Calculated properties

Crystal; Space group; Case; Method; Remark; Result
C15 W₂Hf; Fd-3m; in the TaW₂ lattice; r²SCAN-L; -; density of states within about 0.2 eV of the Fermi level 0.393 states/eV per atom
Ni₅ZrSc₄; P4/mmm; +3% shear deformation between [001] and [100]; MS-B86bl; -; density of states within about 0.2 eV of the Fermi level 0.775 states/eV per atom
Ta2Mo4C3; C2/m; -0.8% biaxial strain in the (001) plane; r²SCAN; -; "density of states within about 0.2 eV of the Fermi level 0.414 states/eV per atom; energy relative to the unstrained cell 2.478 meV/atom; mean in-plane stress, positive in tension -3.977 GPa"
Cu8SnGe; P422; -; GGA-PBEsol; -; density of states within about 0.2 eV of the Fermi level 0.274 states/eV per atom
TaTi₄C₅; I4/m; -; WC; -; density of states within about 0.2 eV of the Fermi level 0.226 states/eV per atom
CoRuV₆; Pm-3; uniaxial strain ∥ [001]: +1%, transverse dimensions constant; GGA-PBEsol; -; "density of states within about 0.2 eV of the Fermi level 0.884 states/eV per atom; energy relative to the unstrained cell 1.513 meV/atom; uniaxial stress, positive in tension 4.119 GPa"
Hg2TeS; P4/mmm; -; revTPSS; -; "density of states within about 0.2 eV of the Fermi level 0.498 states/eV per atom; mean Fermi velocity 6.159 10⁵ m/s"
ZrRh2Ga; Fm-3m; -; PBEsol+SOC; -; density of states within about 0.2 eV of the Fermi level 0.811 states/eV per atom
Hf4AlC2Se; P-6m2; -0.75% biaxial strain in the (0001) plane; optB86b-vdW; -; density of states within about 0.2 eV of the Fermi level 0.200 states/eV per atom
W2SeTe3; Pm; +0.75% biaxial strain in the (001) plane; mBEEF; -; density of states within about 0.2 eV of the Fermi level 0.175 states/eV per atom
Nb₂PtS₆; C2/m; (001)-plane biaxial strain: -2.4%; r²SCAN+D3(BJ); -; "density of states within about 0.2 eV of the Fermi level 0.150 states/eV per atom; energy relative to the unstrained cell 9.897 meV/atom; mean in-plane stress, positive in tension -3.377 GPa"
CuCr₃; P6₃/mmc; -; r²SCAN; -; density of states within about 0.2 eV of the Fermi level 0.870 states/eV per atom
Fe3Ir; P4/mmm; +3.6% biaxial strain in the (001) plane; PBEsol+SOC; -; "density of states within about 0.2 eV of the Fermi level 0.800 states/eV per atom; largest spin moment on one atom 2.731 μB; largest orbital moment on one atom, in size 0.101 μB"
Al₇Ti; Fm-3m; -; optB88-vdW; -; density of states within about 0.2 eV of the Fermi level 0.678 states/eV per atom
Ge2PbC2; Ima2; on the lattice of Ge2SnC2; r²SCAN; -; density of states within about 0.2 eV of the Fermi level 0.339 states/eV per atom
La₅SbBi₄; I4/m; -; r²SCAN; -; density of states within about 0.2 eV of the Fermi level 0.074 states/eV per atom
LaIrPdSb2; P4/nmm; on the lattice of LaCoPdSb2; LDA; -; density of states within about 0.2 eV of the Fermi level 0.396 states/eV per atom
Sn₅Si₄C; Imm2; -; OFR2; -; density of states within about 0.2 eV of the Fermi level 0.216 states/eV per atom
Ir₄ScMg; F-43m; -; HSE06; -; density of states within about 0.2 eV of the Fermi level 0.635 states/eV per atom
SnGa₂Cu₂; P-3m1; -; HSE06; -; density of states within about 0.2 eV of the Fermi level 0.269 states/eV per atom
Co₅NbTi₄; P4/mmm; -; rMS-RPBEl; -; "density of states within about 0.2 eV of the Fermi level 0.749 states/eV per atom; spin polarisation near the Fermi level 32.14 %; largest spin moment on one atom 1.153 μB"
SnAlPt₂Ca; P4/nmm; +2% [110] uniaxial strain; vdW-DF3-opt2; -; "density of states within about 0.2 eV of the Fermi level 0.562 states/eV per atom; energy relative to the unstrained cell 0.565 meV/atom; uniaxial stress, positive in tension 0.494 GPa"
Ag₄SrSb₄; I4/m; -; GGA-PBEsol; -; "density of states within about 0.2 eV of the Fermi level 0.303 states/eV per atom; elastic constant C11 61.02 GPa; elastic constant C12 34.81 GPa; elastic constant C13 15.92 GPa; elastic constant C33 84.11 GPa; elastic constant C44 6.22 GPa"
VC; P-6m2; -; HSE06; -; "density of states within about 0.2 eV of the Fermi level 0.178 states/eV per atom; spin polarisation near the Fermi level 16.12 %; largest spin moment on one atom 0.907 μB"
Pd₇Hf; Fm-3m; pressure: 3 GPa; GGA-PBEsol; -; density of states within about 0.2 eV of the Fermi level 0.887 states/eV per atom
AuHf₃N; Pm-3m; (110)-plane biaxial strain: +1%; GGA-PBEsol; -; "density of states within about 0.2 eV of the Fermi level 0.535 states/eV per atom; energy relative to the unstrained cell 3.013 meV/atom; mean in-plane stress, positive in tension 3.061 GPa"
WIr5; Amm2; +1.2% biaxial strain in the (100) plane; r²SCAN; -; "density of states within about 0.2 eV of the Fermi level 0.767 states/eV per atom; energy relative to the unstrained cell 8.516 meV/atom; mean in-plane stress, positive in tension 7.841 GPa"
Zr2WGe6; C222; -; TM; doubtful: the cell isn't fully relaxed; density of states within about 0.2 eV of the Fermi level 0.265 states/eV per atom
Ru3PtAl4; R-3m; -; SCAN; -; density of states within about 0.2 eV of the Fermi level 0.306 states/eV per atom
AlB₂; P6/mmm; -; rMS-RPBEl; -; density of states within about 0.2 eV of the Fermi level 0.126 states/eV per atom
PtPd₂CoTe₆; R-3; -; HSE06; -; density of states within about 0.2 eV of the Fermi level 0.340 states/eV per atom
PtPd₂Ti₃Ge₂Si; Amm2; +1% [001] uniaxial strain; r²SCAN; -; "density of states within about 0.2 eV of the Fermi level 0.482 states/eV per atom; energy relative to the unstrained cell 0.843 meV/atom; uniaxial stress, positive in tension 1.828 GPa"